First-principles data

formula & case & method & remark & quadrupole coupling C_Q of ¹¹⁵In [MHz] \\
\hline
reduced-density amorphous InGaZnO$_{4}$ (ρ = 5.24 g cm⁻³) & In atom (bonded to 5 O; 3.73 Å from the defect) at an O vacancy (charge +2; the missing O was bonded to 1 In, 1 Ga and 1 Zn; nearest metals Ga at 2.1 Å, In at 2.4 Å, Zn at 2.4 Å, Zn at 2.8 Å and In at 3.2 Å) & HSE06 on r2SCAN geometries & such values missed their lab check, which had only other elements; a learned potential made the glass; the sign means little, as η is near 1 & -269 \\